Formula & Case & Functional & Remark & Result \\
\hline
4H-silicon carbide & As–O defect pair (As_Si–O_i), 4H polytype, charge +1, on the Si site with 4 C at 1.88 to 1.89 Å and the C site with 4 Si at 1.88 to 1.90 Å, atom: O with 1 C at 1.38 Å and 2 Si at 1.60 to 2.05 Å, part of the defect & HSE06 ΔSCF on r2SCAN geometries & such values missed their lab check & ΔE_B(O 1s) relative to O_C (q = +2) -1.66 eV \\
alpha-aluminum oxide & Pb substituting for Al (Pb_Al), charge +1, atom: O with 3 Al at 1.84 to 2.00 Å and 1 Pb at 2.03 Å, 2.0 Å from the defect & HSE06 ΔSCF on r2SCAN geometries & such values missed their lab check & ΔBE(O 1s) vs. defect-free bulk 0.77 eV \\